## La2Al4O9 [Pbam], (100) surface, ending in La (out of LaAlO2) over AlO2 (out of LaAlO2) and 2 O, from the bulk band edges
r²SCAN results
VBM depth below vacuum: 3.06 eV

## Pb6O4(BO3)(NO3) [Pmmn], (011)-oriented surface, O-terminated, with O beneath
r2SCAN+rVV10 results
γ_surf: 0.50 J m⁻²

## (010)-oriented Mn2Al9 surface [P2_1/c], Al-terminated, with Al and MnAl beneath and, on the other side, Al-terminated, with MnAl beneath
r²SCAN results
surface energy averaged over both terminations: 1.32 J m⁻²
mean direction-averaged surface stress (tensile positive): 0.0 N/m

## In2Te3 [I4_1md], H interstitial
HSE results
charge-state transition level (1+/1-) referenced to the VBM: 1.17 eV
charge-state transition level (1+/1-) under the CBM: 0.74 eV

## 3R-LaCuO2, O self-interstitial
r2SCAN with HSE06 band edges results
remark: further charges may be stable
charge-state transition level (0/1-) referenced to the VBM: 2.05 eV
charge-state transition level (0/1-) under the CBM: 1.82 eV
charge-state transition level (1-/2-) referenced to the VBM: 2.58 eV
charge-state transition level (1-/2-) under the CBM: 1.29 eV

## MgZnSe2 [P3m1], (11-20) surface, ending in MgZnSe2 over MgZnSe2
r2SCAN+rVV10 results
directionally averaged tensile surface stress: 0.4 N/m

## CdPdF6 [R-3], O atom occupying a F lattice site
r2SCAN with HSE06 band edges results
N_unpaired (q = +1): 2
N_unpaired (q = 0): 1
N_unpaired (q = -1): 0.00

## Sc4SeS5 [C2/m], S on Se's site, in the growth that favours it most
r2SCAN with HSE06 band edges results
energy of defect formation with the Fermi level at the gap centre: -0.04 eV